We ran derived from HSE06, and from the study of self-trapping (r2SCAN, with the carrier's self-interaction removed), with any spin-orbit correction on the sodium silver aluminum fluoride NaAgAl2F8 (#14) and found that its theoretical bandgap with any SOC correction, minus the depth of the hole polaron level is 1.13 eV.

We ran r²SCAN on a (10-12)-oriented surface of Mn3GeAs2 (#194) and found that its surface energy γ is 1.10 J m-2.

We ran r²SCAN on the dysprosium thorium vanadium oxide Dy3ThV4O12 (#11) and found that its formation enthalpy is -3.33 eV atom⁻¹.

We ran r2SCAN+rVV10 on the (320) surface of Cd4ZnBe3S8 (P1) and found that its surface energy γ is 0.61 J m-2.